Calculated properties

Task: estimate the HISS result for V substituting for Nb (next to 7 Mo and 1 Nb) in Nb9Mo7 in Pm-3m (1 in 18).
Answer: density of states within about 0.4 eV of the Fermi level 0.662 states/eV per atom

Task: estimate the r²SCAN+rVV10 result for C substituting for P in Ti4N2PSb in P-6m2 (1 in 4).
Answer: density of states within about 0.4 eV of the Fermi level 0.555 states/eV per atom

Task: estimate the DFT (r2SCAN) result for Zr3GaC (zirconium gallium carbide) in Cmcm, no. 63.
Answer: density of states within about 0.4 eV of the Fermi level 0.616 states/eV per atom

Q: What does BEEF-vdW give for a Cd dopant on a Zn site (CdZn) in SrCa2Zn2 intermetallic in P4/mbm, no. 127 (1 of 12 replaced)?
A: The density of states within about 0.4 eV of the Fermi level is 0.826 states/eV per atom.

Q: What does r²SCAN+SOC give for Sb substituting for Pd in TiPdGe in P-62m (16.7% Sb)?
A: The density of states within about 0.4 eV of the Fermi level is 0.678 states/eV per atom.

Q: What does HISS give for a neutral interstitial N atom (N_i) in Ag4Al7 intermetallic in P1, no. 1 (33-atom host supercell)?
A: The density of states within about 0.4 eV of the Fermi level is 0.249 states/eV per atom.

Task: estimate the DFT (r2SCAN) result for Sr substituting for Ca in CaYPd6 in P4/mmm (1 in 4).
Answer: density of states within about 0.4 eV of the Fermi level 0.643 states/eV per atom

Task: estimate the SCAN+rVV10 result for RuRh2Pt6 intermetallic in C2/m, no. 12.
Answer: density of states within about 0.4 eV of the Fermi level 1.397 states/eV per atom